MgCuAgZn6 in Cm, no. 8 by MS-PBEl (remark: doubtful: it includes the strain energy of another functional's geometry) → mixing energy relative to MgCu2Zn6 and MgAg2Zn6 in the C2/m structure 5.982 meV atom⁻¹